{"compound": "monoclinic B3 H12 Na1 Zn1", "space_group": "#14", "method": "r2SCAN shifted to the HSE06 gap", "refractive index at 589 nm (along b)": 1.57, "refractive index at 589 nm (perpendicular to the bc plane)": 1.62, "refractive index at 589 nm (along c)": 1.62}
{"compound": "tetragonal ordered KMg0.5Cd0.5As", "space_group": "#115", "method": "r2SCAN+rVV10 shifted to the HSE06 gap", "calculated onset above band gap [eV]": 0.08, "onset of direct absorption at 10 per μm [eV]": 2.56, "direct absorption at 589 nm [per μm]": 5.7, "efficiency of an ideal solar cell 0.5 μm thick by direct absorption [%]": 29.8}
{"compound": "monoclinic As1 Pd6 Sr2 Zn1", "space_group": "#12", "method": "r2SCAN", "energy of formation [eV/atom]": -0.60}
{"compound": "cubic Au1 Ge1 V6", "space_group": "#200", "method": "r2SCAN", "bulk modulus [GPa]": 147}
{"compound": "TiV3B4", "space_group": "Pmm2", "method": "r2SCAN", "elastic constant (C44) [GPa]": 219, "elastic constant (C55) [GPa]": 214, "elastic constant (C66) [GPa]": 284}
{"compound": "orthorhombic Cl5 Cs1 Mg1 Tl2", "space_group": "#71", "method": "HSE06", "calculated band gap [eV]": 4.69}
{"compound": "orthorhombic Ba1 Cu1 Sn2", "space_group": "#63", "method": "r2SCAN", "absorption of a small sphere in water (400 to 700 nm) [μm²/μm³]": 11, "absorption of a small sphere in water (700 to 1350 nm) [μm²/μm³]": 5.8}
{"compound": "Hf3TiSb2As2", "space_group": "P3m1", "method": "r2SCAN", "electrons per atom (filled shells, Hf 5d)": 3.2, "band centre from the Fermi level (filled shells, Hf 5d) [eV]": -3.09, "electrons per atom (filled shells, Ti 3d)": 3.0, "band centre from the Fermi level (filled shells, Ti 3d) [eV]": -2.17, "electrons per atom (filled shells, Sb 5s)": 1.5, "band centre from the Fermi level (filled shells, Sb 5s) [eV]": -10.05}
{"compound": "monoclinic C14H10CdO6", "space_group": "#13", "method": "r2SCAN+rVV10", "electron mass within layers [m_e]": 2.5, "electron density of states mass [m_e]": 3.9, "effective density of conduction states at 300 K [per cm³]": 2e+20, "distance to the next conduction band [eV]": 0.12, "hole mass [m_e]": 12, "hole mass within layers [m_e]": 8.7}
{"compound": "TlBeInF4", "space_group": "P21/m", "method": "HSE06", "calculated band gap [eV]": 2.48}
{"compound": "orthorhombic Cd2 Cl1 F3", "space_group": "#63", "method": "HSE06", "calculated band gap [eV]": 4.34}
{"compound": "triclinic At3 Br2 Cl6 Sb1", "space_group": "#2", "method": "r2SCAN+rVV10", "energy above hull [meV/atom]": 12, "density [g/cm³]": 4.60, "formation energy with spin-orbit coupling [eV/atom]": -0.589}
{"compound": "LaRu2Si2N", "space_group": "I4/mmm", "method": "r2SCAN", "field gradient Vzz (La) [×10²¹ V/m²]": -11.9, "field gradient's asymmetry (La)": 0.00, "quadrupole coupling size (La) [MHz]": 59.4, "highest NQR line (La) [MHz]": 12.7, "field gradient Vzz (Ru) [×10²¹ V/m²]": 12.6, "field gradient's asymmetry (Ru)": 0.00}
{"compound": "hexagonal Ag1 Nb3 S6", "space_group": "#193", "method": "r2SCAN", "mean Bader charge (Ag) [e]": 0.58, "mean Bader charge (Nb) [e]": 1.68, "mean Bader charge (S) [e]": -0.94}
{"compound": "monoclinic As1 Ge1 Mo1", "space_group": "#12", "method": "r2SCAN", "quadrupole coupling size (Ge) [MHz]": 31.2, "highest NQR line (Ge) [MHz]": 4.94, "field gradient Vzz (As) [×10²¹ V/m²]": -15.5, "field gradient's asymmetry (As)": 0.91, "quadrupole coupling size (As) [MHz]": 116, "highest NQR line (As) [MHz]": 65.7}
{"compound": "orthorhombic Cl5 K2 O1 Tc1", "space_group": "#62", "method": "r2SCAN+rVV10", "electron density of states mass [m_e]": 8.0, "effective density of conduction states at 300 K [per cm³]": 5.7e+20, "distance to the next conduction band [eV]": 0.00, "hole mass [m_e]": 8.7, "hole density of states mass [m_e]": 9.7, "effective density of valence states at 300 K [per cm³]": 7.6e+20}
{"compound": "La2TiS5", "space_group": "Pnma", "method": "r2SCAN", "electron density of states mass [m_e]": 6.7, "effective density of conduction states at 300 K [per cm³]": 4.4e+20, "distance to the next conduction band [eV]": 0.00, "hole mass [m_e]": 0.61, "hole density of states mass [m_e]": 0.66, "effective density of valence states at 300 K [per cm³]": 1.4e+19}
{"compound": "orthorhombic Ba1 O4 Sr2 Zn1", "space_group": "#63", "method": "r2SCAN", "gap slope with pressure [meV/GPa]": 41.5, "calculated gap slope with log volume [eV]": -3.74, "calculated least direct gap slope with log volume [eV]": -4.38, "hydrostatic bulk modulus [GPa]": 90.1}
{"compound": "rhombohedral Br6 Ge1 Hg1 K2", "space_group": "#146", "method": "r2SCAN+rVV10", "mean Bader basin volume (K) [Å³]": 23.7, "mean Bader basin volume (Hg) [Å³]": 21.1, "mean Bader basin volume (Ge) [Å³]": 16.9, "mean Bader basin volume (Br) [Å³]": 38.7}
{"compound": "trigonal Nb2 Se4 Ta1 Te2", "space_group": "#156", "method": "r2SCAN+rVV10", "electrons per atom (filled shells, Ta 5d)": 4.1, "band centre from the Fermi level (filled shells, Ta 5d) [eV]": -2.33, "electrons per atom (filled shells, Nb 4d)": 4.0, "electrons per atom (filled shells, Te 5s)": 1.8, "band centre from the Fermi level (filled shells, Te 5s) [eV]": -11.07, "electrons per atom (filled shells, Te 5p)": 4.1}
{"compound": "monoclinic P1 Pt1 Se2 Y4", "space_group": "#10", "method": "r2SCAN", "interband ε2 (3 eV)": 8.1, "interband ε2 (5 eV)": 7.9}
{"compound": "monoclinic Au1 Hg1 S2 Tl1", "space_group": "#13", "method": "r2SCAN+rVV10", "calculated band gap [eV]": 0.68}
{"compound": "K2Np3TiO12", "space_group": "R-3m", "method": "HSE06", "calculated least direct gap [eV]": 3.38}
{"compound": "monoclinic Ac4 Br5 Sb1", "space_group": "#12", "method": "r2SCAN+rVV10", "electrons per atom (filled shells, Sb 5p)": 3.5, "band centre from the Fermi level (filled shells, Sb 5p) [eV]": -3.04, "electrons per atom (filled shells, Br 4p)": 5.2, "band centre from the Fermi level (filled shells, Br 4p) [eV]": -5.49}